Task: estimate the the study of doping limits (r2SCAN, against HSE06's band edges) result for monoclinic CdZn2Se3 [Cc].
Answer: n-type doping limit below the conduction-band bottom -0.44 eV, p-type doping limit above the valence-band top -0.33 eV and lower doping limit -0.44 eV

Task: estimate the an optimally tuned hybrid (PBE-based) result for chalcopyrite copper aluminium diselenide.
Answer: tuned share of exact exchange at short range 27.4 % and spread of the Wannier function that it's tuned on 3.21 Å²

Q: What does r2SCAN+rVV10 give for monoclinic In31ZrTe16S32 [Cm] (remark: the magnetic order is undecided)?
A: The magnetic moment is 0.01 μB per atom.

Task: estimate the r2SCAN+rVV10 result for monoclinic AgZnInSe3 [Cm].
Answer: bulk modulus 58 GPa